DFT results

Formula; Space group; Functional; Calculated VBM–CBM gap [eV]
NbMo2Se2Te4; P3m1; HSE; 0.00